Task: estimate the r²SCAN + SOC result for Al13Tl3S21 [Cm].
Answer: spin-orbit-induced spin splitting in the valence band 2 meV, spin-orbit-induced spin splitting in the conduction band 77 meV and k-linear conduction-band spin-splitting coefficient 0.44 eV Å